DFT results

orthorhombic HfVO₄(010) (space group Cmmm) (thickness t = 13.2 Å) was studied in r2SCAN, where its mean nearest-neighbour distance equals 1.921 Å, its slab thickness between the outermost nuclei equals 12.40 Å and its min. internuclear distance equals 1.821 Å. Within r2SCAN, hexagonal ordered Ta₀.₅Nb₀.₅C(11-20) (space group P-6m2) (thickness t = 9.2 Å) (remark: doubtful: it includes the strain energy of another functional's geometry) is found to have a surface formation energy of 2.4 J/m^2. A sheet of 4H-SnSe2 (space group P63mc) (5 layers) was studied in HSE06@PBE (remark: doubtful), where its valence band maximum below the vacuum level equals 6.2 eV. Within PW91, Sn(P) in cristobalite-type boron orthophosphate (1 out of 5) (remark: doubtful: it includes the strain energy of another functional's geometry) is found to have a substitutional energy of 5.7 eV. Within PBE, Fe(Ti) in orthorhombic barium titanium oxide (BaTiO₃) (space group Amm2) (1 out of 6) is found to have a M_tot per cell of 4 μ_B and a largest on-site spin moment of 3.050 μ_B. trigonal Ga₂AlAsSb₂(11-20) (space group P3m1) (thickness t = 6.4 Å) was studied in PBE, where its valence band maximum below the vacuum level equals 4.8 eV. cubic caesium silver bismuth bromide was studied in PBEsol, where its unit cell dimension a equals 11.19 Å, its mass per unit volume equals 5.038 g cm⁻³, its mean nearest-neighbour distance equals 3.002 Å and its average distance from Br to its 2 nearest neighbors equals 2.797 Å. Experimentally, Cs2AgBiBr6 (Fm-3m) has a = 11.271 Å. tetragonal Ga₂AlAs₂Sb(100) (space group I-4m2) (thickness t = 6.3 Å) was studied in PBE, where its mean nearest-neighbour distance equals 2.525 Å, its slab thickness between the outermost nuclei equals 4.907 Å and its min. internuclear distance equals 2.477 Å. A sheet of Bi2Te3 (space group R-3m) (3 layers) was studied in PBE+D3(BJ), where its mean nearest-neighbour distance equals 3.095 Å, its thickness d from the bottommost to the topmost atom equals 27.82 Å and its average interlayer spacing equals 10.14 Å. Within r2SCAN, neutral Nᵢ in monoclinic ordered Sc₀.₆In₀.₄N (space group C2/m) (supercell of 30 atoms) (remark: doubtful) is found to have a theoretical widest band gap in the vicinity of the Fermi level of 0.361 eV. Neutral V(Al) in cubic ordered AlAs₀.₇₅P₀.₂₅ (space group P-43m) (supercell of 32 atoms) was studied in PBEsol (remark: doubtful: the moment doesn't fit the electron count, so bands are partly filled on this k-mesh), where its M_tot per cell equals 1.719 μ_B and its largest on-site spin moment equals 0.150 μ_B. The (100) surface of tetragonal aluminum orthophosphate (AlPO₄) (space group I-4) (thickness t = 7.6 Å) was studied in PBEsol, where its mean nearest-neighbour distance equals 1.589 Å, its slab thickness between the outermost nuclei equals 6.782 Å and its min. internuclear distance equals 1.466 Å.